Calculated properties

low-density a-InGaZnO4 (ρ = 5.24 g/cm³), Ga atom (bonded to 5 O; 3.83 Å from the defect) at an O vacancy (charge +2; the missing O was bonded to 1 Ga and 2 Zn; nearest metals Zn at 1.9 Å, Zn at 2.0 Å, Ga at 2.2 Å, Zn at 3.3 Å and Ga at 3.5 Å) | r2SCAN (remark: such values missed their lab check; a learned potential made the glass) | ⁷¹Ga quadrupole coupling constant (C_Q): 16.5 MHz | η (EFG): 0.78